Calculations on AgBiF4 (R-3m, no. 166) (constrained to the NaBiF4 lattice) with HSE06@PBE yield a calculated band-gap energy of 4.18 eV.
With r2SCAN, we obtain for BeTeO$_{4}$ (I$\bar{4}$, #82) (+3.6% shear deformation between [100] and [001]) an E$_{strain}$ of 1.172 meV/atom and a shear stress of 0.708 GPa.
Calculations on ZrW$_{3}$Si$_{4}$ (Cmc2$_{1}$, #36) (using the ZrTi$_{3}$Si$_{4}$ cell parameters) with PBEsol yield a near-Fermi-level density of states (DOS, window half-width ≈ 0.4 eV) of 0.599 states/eV per atom.
Calculations on MgHgZn2S4 (P3m1) (+2.4% biaxial strain in the (0001) plane) with HSE06@PBE yield a calculated E$_{g}$^dir of 1.868 eV.